First-principles data

* interstitial H near the interface of HfO2/SiO2 on Si0.75Ge0.25(001) strained to Si, 1.3 Å into the amorphous SiO2 from interface 1, the upper (001) face of Si0.75Ge0.25 against SiO2, bonded to 1 Si at charge +1, bonded to 1 Si at charge -1, Fermi level at the VBM of Si0.75Ge0.25, against H2 molecules: HISS (remark: one site in one model; not checked against measurements) E^f (q = -1) 1.22 eV
* h-BN [P63/mmc], Be on B's site next to C on N's site, at the measured lattice, charge +1, spin 1/2, about Cs symmetry, nucleus: B with 3 N at 1.44 to 1.46 Å, 1.46 Å from the atom with the most spin, mean of 2 alike, the lower in isotropic coupling's size of 2 such: HSE06 hybrid DFT (remark: in a test radical the isotropic part was over 25% off the all-electron value) ¹¹B isotropic HFCC -11.1 MHz, axial part b of the boron-11 hyperfine tensor (where A∥ = a + 2b) 2.88 MHz
* one adsorbed Re atom at a B-type step (triangular, {111}-like step face) on Re(0001): RPBE energy change on moving from the terrace to the foot of the step -0.630 eV
* S_1 on clean InP(110): transition-state theory on r2SCAN+rVV10 (remark: this method missed its lab check on barriers; probably depends on the cell's size) Γ$_{hop}$ per path in the second easiest direction at 25 °C 0.00030 s⁻¹, Γ$_{hop}$ per path in the second easiest direction at 100 °C 0.52 s⁻¹, Γ$_{hop}$ per path in the second easiest direction at 250 °C 2600 s⁻¹, Γ$_{hop}$ per path in the second easiest direction at 400 °C 290000 s⁻¹
* clean TiN(100), C atom (in C3H7O; bonded to H, O and 2 C) of the adsorbed product of the step Ti(OiPr)4 → Ti(OiPr)3* + OiPr*, coverage 0.86 per nm²: PBEsol ΔSCF on r2SCAN+rVV10 geometries (remark: its lab check passed, but had no case like this; not fully relaxed in its magnetic state; the product may have lower forms; the hole is probably overscreened in this small cell) C 1s binding energy (referenced to the Fermi level, calibrated to one measured line) 287.38 eV
* reaction Ir(EtCp)(cod)* → Ir(cod)* + (EtCp)* on Ir(211) precovered with 5.5 H per nm², 1.82 nm² cell, cod: 1,5-cyclooctadiene: optB88-vdW//rev-vdW-DF2 (remark: the same calculation in rev-vdW-DF2 missed its lab check on clean surfaces' barriers; an adsorbate's ring lies on the surface, and has nearly left its metal; the barrier may be far too high, as the path may not begin at the reactant's lowest pose; DFT didn't follow the whole path) forward activation barrier from the adsorbed reactant 2.22 eV
* amorphous Ga-Zn oxide (Ga:Zn = 1:2), O atom (bonded to 4 Zn; 3.10 Å from the defect) at an O vacancy holding one H (charge -1; as H on metal; the missing O was bonded to 4 Zn; nearest metals Zn at 1.7 Å, Zn at 2.0 Å, Zn at 2.3 Å, Zn at 2.7 Å and Zn at 3.3 Å): r2SCAN meta-GGA (remark: not checked against measurements; a learned potential made the glass; it may ionize in a larger cell; metals trap two of the electrons, and in HSE06 such forms are almost never as stable as charge +1; includes a lasting rearrangement of the glass; without the cell's charged background, about 0.2 eV higher per unit of positive charge; with the core hole its sign may differ) initial-state O 1s core-level binding energy shift relative to the O average in the defect-free film 0.30 eV, initial-state chemical shift of the O 1s XPS binding energy from the same atom's defect-free value 0.08 eV
* cubic Y$_2$O$_3$, Al at the Y position complexed with Hf at the Y position, charge -1, on the Y site with 6 O at 2.25 to 2.33 Å and the Y site with 6 O at 2.28 Å: r2SCAN meta-GGA q$_{Bader}$(O) for one atom 1.9 Å from the defect center -1.38 e, q$_{Bader}$(O) for one atom 2.0 Å from the defect center -1.41 e, q$_{Bader}$(O) for one atom 2.3 Å from the defect center -1.60 e, q$_{Bader}$(O) for one atom 2.9 Å from the defect center -1.45 e, q$_{Bader}$(Y) for one atom 3.0 Å from the defect center 2.21 e, q$_{Bader}$(O) for one atom 3.2 Å from the defect center -1.59 e
* a-HfO$_2$ (6.7 OH/nm²), band of the bend of OH bonded to two Hf (the 5th highest in wavenumber of 6 such; one mode per cell), 1.2 nm² cell: GGA-PBEsol (remark: not checked against measurements; one small patch, and a learned potential made the glass) I$_{IR}$ per cell (E ⊥ surface) 62 km/mol
* Si dangling bond backed by two Si and one O, with the dangling-bond Si swapped for P, near the HfSiO$_4$ interface on Si(001), 0.7 Å into the Si from interface 1, the upper (001) face of Si against HfSiO4: HISS (remark: one site in one model; one charge is only metastable; the same calculation in HSE06 missed its lab check) Fermi energy relative to the Si VBM at which charge states 0 and -1 are equally stable 2.07 eV, Fermi energy relative to the Si VBM at which charge states 0 and -2 are equally stable 1.82 eV, Fermi energy relative to the Si VBM at which charge states -1 and -2 are equally stable 1.56 eV
* bixbyite In$_2$O$_3$ [Ia-3], Ga at the In position complexed with Si at the In position, in its lowest form at each charge: HSE06 hybrid DFT (remark: not checked against measurements) ΔE$_f$ (q = +1, E$_F$ = E$_{VBM}$) at a hydrostatic volume change ΔV/V$_0$ = -1.5% -278 meV, ΔE$_f$ (q = +1, E$_F$ = E$_{VBM}$) at a hydrostatic volume change ΔV/V$_0$ = +1.5% 258 meV, formation energy relative to the unstrained crystal at -2% biaxial strain in the (001) plane, most stable orientation, defect charge +1, Fermi energy at the valence band edge -468 meV, formation energy relative to the unstrained crystal at +2% biaxial strain in the (001) plane, most stable orientation, defect charge +1, Fermi energy at the valence band edge 199 meV, E$_{form}$(ε = -1%) − E$_{form}$(ε = 0), uniaxial σ ∥ [110], q = +1, E$_F$ = E$_V$, lowest-energy orientation -106 meV, E$_{form}$(ε = +1%) − E$_{form}$(ε = 0), uniaxial σ ∥ [110], q = +1, E$_F$ = E$_V$, lowest-energy orientation -35 meV
* the reaction Mo((CH3)3CN)2(N(CH3)2)2* → Mo((CH3)3CN)(N(CH3)2)2* + (CH3)3CN* on Mo(110) precovered with 4.6 CO per nm², 1.75 nm² cell: harmonic transition-state theory on rev-vdW-DF2 (remark: this method missed its lab check on clean surfaces' barriers; may be too fast, as any rise to the separated fragments isn't counted) log10 of the forward rate constant in s⁻¹ at 200 °C 5.5, log10 of the forward rate constant in s⁻¹ at 300 °C 6.9, log10 of the forward rate constant in s⁻¹ at 400 °C 7.8